First-principles data

With PBEsol, we obtain for the Al_{B} defect (9-fold site) in Ba2Pd5B4 (space group C2/m) (1 in every 12 substituted) an energy of substitution of 0.9 eV.